Calculated properties

Crystal, Space group, Case, Theory, Mass density [g/cc], Cohesive energy per atom [eV/atom]
Hg2MoO4·H2O, "C2/c, no. 15", ISPIN = 1, r²SCAN+rVV10, 6.48, 3.90